Compound	Case	Functional	Remark	Result
HfO2/Si(001)	Si atom (bonded to 1 P at 2.29 Å and 3 Si at 2.34 to 2.40 Å; bonded to the added P; 1.8 Å into the Si from the interface) at a Si dangling bond (backed by three Si) with P in place of the Si (charge 0; 0.5 Å into the Si from the interface) in a stack	r²SCAN ΔSCF on HSE06 geometries	atoms' shifts narrowly missed their lab check; one small model of the interface; the frozen core made Si's shifts 12% too large in test molecules	Si 2p CLS vs. the same atom with the defect absent 0.39 eV
(001)-oriented monoclinic HfO2 on amorphous SiO2	Si atom (bonded to 3 O at 1.58 to 1.65 Å and 1 Si at 2.30 Å; 1.6 Å from the defect's centre; 2.1 Å into the amorphous SiO2 from the interface) at an O vacancy (charge 0; 3.5 Å into the amorphous SiO2 from the interface) in a stack	r²SCAN ΔSCF on HSE06 geometries	atoms' shifts narrowly missed their lab check; one small model of the interface; the frozen core made Si's shifts 12% too large in test molecules	E_B − ⟨E_B⟩ for Si 2p (average taken inside the amorphous SiO2 without the defect) -1.56 eV
Mo(110)/amorphous SiO2/Mo(110) with an excess of 1.8 O atoms nm⁻²	Si atom (bonded to 4 O at 1.61 to 1.62 Å; 5.3 Å into the amorphous SiO2 from the electrode's outer plane) in a stack	PBEsol ΔSCF on r²SCAN geometries	atoms' shifts narrowly missed their lab check; one small model of the interface; the stack has a lower, rebuilt form; the shift's zero is unsure by a few tenths of an eV; the frozen core made Si's shifts 12% too large in test molecules	Si 2p core-level shift with respect to the mean binding energy in a-SiO2 3–5.5 Å from the metal -0.02 eV; initial-state contribution to the Si 2p core-level shift relative to the mean line in the amorphous SiO2 at 3 to 5.5 Å from the metal -0.18 eV; final-state screening component of the Si 2p XPS shift relative to the mean line 3–5.5 Å into the amorphous SiO2 from the metal 0.16 eV
sinoite (Si2N2O)	H(i)–V(N) pair, charge -2, atom: Si with 1 H at 1.56 Å, 1 O at 1.78 Å, 2 N at 1.93 to 2.01 Å and 2 Si at 2.35 to 2.38 Å, 1.1 Å from the defect	r²SCAN ΔSCF	such values missed their lab check; the frozen core may make Si's shifts 10 to 20% too large	Si 2p binding energy shift with respect to the pristine bulk -3.10 eV; Si 2p initial-state CLS vs. defect-free bulk -2.38 eV; screening contribution to the Si 2p binding-energy shift with respect to the pristine crystal -0.72 eV